Computed values

According to r²SCAN, Pa2C in P-3m1 has a volume per atom of 20 A^3/atom.